First-principles data

According to HSE06 hybrid DFT, rhombohedral Pb₄SnSTe₄ (No. 166) (-1% equibiaxial strain in (10-10)) has a strain normal to the (10-10) plane of 0.894 %.